According to SevenNet-0 (machine-learned potential), Ta2NbSi6 (tantalum niobium silicide) (C222) has a shear modulus (Hill average) of 63.69 GPa and a Young's modulus (Hill average) of 169.8 GPa.
At the PET-OMat-S (machine-learned potential) level, ordered AlAs0.5P0.5 (Cm) shows a shear modulus (Hill average) of 42.94 GPa, a Young's modulus (Hill average) of 108.1 GPa, a highest zone-centre vibration of the computed cell of 407.6 cm⁻¹, an energy of mixing from AlAs and AlP in the P63mc structure of 6.622 meV/atom, a Poisson's ratio (Hill average) of 0.258 and a Vickers hardness (empirical estimate) of 6.485 GPa.
At the PET-OMat-S (machine-learned potential) level, Li2In5Ag (I4/mmm) shows a shear modulus (Hill average) of 14.51 GPa, a Young's modulus (Hill average) of 38.78 GPa, a highest zone-centre vibration of the computed cell of 261.3 cm⁻¹, an energy of mixing from LiAg3 and LiIn3 in the Pm-3m structure of -13.44 meV/atom, a Poisson's ratio (Hill average) of 0.336 and a longitudinal speed of sound in a polycrystal of 2.998 km/s.
According to MACE-MPA-0 (machine-learned potential), CaEu (P-6m2) has a shear modulus (Hill average) of 9.76 GPa, a Young's modulus (Hill average) of 24.13 GPa, an elastic constant C11 of 32.31 GPa, an elastic constant C12 of 13.53 GPa, an elastic constant C13 of 2.89 GPa and an elastic constant C33 of 34.62 GPa.
At the PBE+D3(BJ) level, ordered GaTe0.5S0.5 (P-6m2) (remark: doubtful) shows a shear modulus (Hill average) of 17.41 GPa, a Young's modulus (Hill average) of 43.90 GPa, an elastic constant C11 of 78.58 GPa, an elastic constant C12 of 32.70 GPa, an elastic constant C13 of 12.01 GPa and an elastic constant C33 of 35.19 GPa.
According to GFN1-xTB (tight binding), SnSi6C7 (R3m) has a shear modulus (Hill average) of 126.0 GPa, a Young's modulus (Hill average) of 312.8 GPa, an elastic constant C11 of 398.1 GPa and an elastic constant C12 of 128.2 GPa.
According to MACE-MPA-0 (machine-learned potential), Mg2GeSiN4 (Pc) has a shear modulus (Hill average) of 92.41 GPa and a Young's modulus (Hill average) of 231.5 GPa.
According to PBEsol, GaBP2 (P3m1) has a shear modulus (Hill average) of 81.68 GPa, a Young's modulus (Hill average) of 197.0 GPa, an elastic constant C11 of 218.0 GPa, an elastic constant C12 of 52.05 GPa and an elastic constant C13 of 40.63 GPa.
At the PET-OMat-S (machine-learned potential) level, ordered Hg0.5Zn0.5S (P3m1) shows a shear modulus (Hill average) of 23.48 GPa, a Young's modulus (Hill average) of 62.04 GPa, an elastic constant C11 of 84.34 GPa, an elastic constant C12 of 42.34 GPa, an elastic constant C13 of 39.31 GPa and an elastic constant C33 of 112.9 GPa.
At the PET-OMAD-S+D3(BJ) (machine-learned potential) level, Al5InP6 (aluminum indium phosphide) (Cm) shows a shear modulus (Hill average) of 39.12 GPa, a Young's modulus (Hill average) of 101.7 GPa, a Poisson's ratio (Hill average) of 0.299, a Vickers hardness (empirical estimate) of 5.907 GPa, a longitudinal speed of sound in a polycrystal of 6.841 km/s and a transverse speed of sound in a polycrystal of 3.661 km/s.
According to RPBE, tungsten dinitride (P-6m2) has a shear modulus (Hill average) of 224.1 GPa, a Young's modulus (Hill average) of 553.4 GPa, an elastic constant C11 of 566.8 GPa, an elastic constant C12 of 181.3 GPa, an elastic constant C13 of 192.5 GPa and an elastic constant C33 of 945.9 GPa.
According to PBEsol, Na4SeSO8 (F222) has a shear modulus (Hill average) of 21.09 GPa, a Young's modulus (Hill average) of 54.03 GPa, a highest zone-centre vibration of the computed cell of 1088 cm⁻¹, an energy of mixing from Na2SeO4 and Na2SO4 in the Fddd structure of 2.982 meV/atom, a Poisson's ratio (Hill average) of 0.281 and a longitudinal speed of sound in a polycrystal of 4.854 km/s.